Calculated properties

Task: estimate the LAK on r²SCAN geometries result for an O atom (bonded to 1 In, 1 Ga and 1 Zn; to 1 In, 1 Ga and 2 Zn without the defect; 3.45 Å from the defect) at an O vacancy (charge 0; the missing O was bonded to 1 In, 1 Ga and 1 Zn; nearest metals Zn at 1.3 Å, Ga at 2.0 Å, In at 2.4 Å, Ga at 3.2 Å and Ga at 3.5 Å) in a-InGaZnO4 model prepared by cooling at 270 K/ps (remark: such values missed their lab check; a learned potential made the glass).
Answer: quadrupole coupling C_Q of ¹⁷O -3.67 MHz